{"formula": "Ba4In3Ga3Si2", "sg": "Imm2", "xc": "vdW-DF2", "remark": "doubtful: the cell and its end members may not have kept one structure", "mixing enthalpy with respect to P-6m2 Ba2Ga3Si and P-6m2 Ba2In3Si [meV/atom]": -4.932}